* MgSn4Te5 (space group I4/m), temperature: 300: PET-OMAD, anharmonic (SCPH) (on a structure that the potential relaxed and DFT didn't) lowest static phonon frequency in the supercell at room temperature (SCPH, machine-learned potential) 21 1/cm, static ω of the softest cell-doubling phonon (T = 300 K, SCPH, ML potential) 27 1/cm, anharmonicity metric σ_A (MLFF-based SCPH, T = 300 K) 0.33, vibrational contribution to the free energy at room temperature by SCPH with a machine-learned force field (MLFF) -71.9 meV per atom, minimum T with no imaginary phonon modes (SCPH + MLIP) 0.0 K
* Ca2SF2 (space group P-3m1), temperature: 300: PET-MAD, anharmonic (SCPH), on a structure that the potential relaxed and DFT didn't lowest static phonon frequency in the supercell at room temperature (SCPH, machine-learned potential) 51 1/cm, static ω of the softest cell-doubling phonon (T = 300 K, SCPH, ML potential) 91 1/cm, anharmonicity metric σ_A (MLFF-based SCPH, T = 300 K) 0.27, vibrational contribution to the free energy at room temperature by SCPH with a machine-learned force field (MLFF) 7.0 meV per atom, minimum T with no imaginary phonon modes (SCPH + MLIP) 0.0 K